Computed values

According to SevenNet-l3i5 (machine-learned potential), In3TeIS (space group P3m1) has a formation energy per atom of -0.39 eV atom⁻¹.
According to vdW-DF2, Au₃SF₂ (space group Immm, #71) (+2.4% strain applied along the [100] axis) has a V/N of 19.2 A^3/atom.